| compound | case | method | antisite concentration at 1000 K from a cluster expansion fitted to a machine-learned potential [%] | chemical ordering energy from a cluster expansion fitted to a machine-learning potential [meV per atom] |
|---|---|---|---|---|
| Heusler Co2ZrSn | pair: Sn Zr | PET-OMATPES, in a cluster expansion on structures that the potential relaxed and DFT didn't | 0.0 | 227 |